Calculated properties

Q: What does TASK give for O vacancy with 2 added H atoms near the amorphous ZrO2/amorphous Al2O3 interface (0.1 Å into the a-Al2O3 from interface 1) (remark: one site in one model; a nearby site is lower; a lower state of another sort isn't counted; the same calculation in HSE06 missed its lab check)?
A: The E(+2/0) − E_V, with E_V of amorphous ZrO2 is 2.76 eV.